DFT results

Compound	Space group	System	Theory	Remark	Electron affinity [eV]
Cd$_{4}$Te$_{3}$Se	Pmm2	(010) slab, top layer CdTe, then CdSe, from the bulk band edges	r2SCAN+rVV10	-	4.59
NiCoCr$_{4}$S$_{8}$	F$\bar{4}$3m	(110) slab, top layer half a plane of S, then half a plane of Cr, half a plane of S and NiCoCr$_{2}$S$_{4}$, from the bulk band edges	HSE06	-	4.92
SnGe3O8	Immm	(001) surface, ending in 2 O over SnGe3O4, from the bulk band edges	r²SCAN	-	5.86
TaNiGa	F$\bar{4}$3m	(100) slab, top layer Ni, then TaGa, from the bulk band edges	HSE06	-	4.35
Sr$_{4}$Te$_{3}$Se	P2/c	(10$\bar{1}$) slab, top layer Sr$_{4}$Te$_{3}$Se, then Sr$_{4}$Te$_{3}$Se, from the bulk band edges	HSE06	-	2.35
C$_{16}$H$_{12}$CdN$_{10}$S$_{2}$	P$\bar{1}$	(010) slab, top layer H, then H and C, from the bulk band edges	HSE06	-	1.75
MgZnSn$_{2}$As$_{4}$	I$\bar{4}$	(110) slab, top layer As, then MgSn, from the bulk band edges	HSE06	-	4.25
GeAs$_{2}$O$_{7}$	P$\bar{1}$	(010) slab, top layer half a plane of Ge, then O, from the bulk band edges	HSE06	-	5.24
HgZnTe2	Pmc21	(010) surface, ending in Te over Zn, from the bulk band edges	HSE06	-	4.40
SrHfO$_{3}$ (strontium hafnate)	Cmcm	(110) slab, top layer 2 O, then O, from the bulk band edges	r²SCAN	-	1.86
Ho$_{3}$GaS$_{6}$	Cmc2$_{1}$	(010) slab, top layer 2 S, then S, from the bulk band edges	HSE06	4f levels left out	4.53
BaTi$_{2}$O$_{5}$ (barium dititanate)	C2	(001) slab, top layer half a plane of Ba, then O, from the bulk band edges	r²SCAN	-	2.05
PbBiO(AsO$_{4}$)	C2/m	(11$\bar{1}$) slab, top layer Pb, then O, from the bulk band edges	HSE06	-	1.88
CaAl$_{2}$O$_{4}$ (monocalcium aluminate)	P2$_{1}$/m	(001) slab, top layer Ca, then 2 O, from the bulk band edges	HSE06	-	-3.17
BaSiN2	Cmce	(021) surface, ending in SiN2 over Ba, from the bulk band edges	r²SCAN	-	0.43
La$_{5}$MnOs$_{3}$O$_{16}$	P$\bar{1}$	(010) slab, top layer 2 O, then 2 O and OsO, from the bulk band edges	r2SCAN+U	-	4.89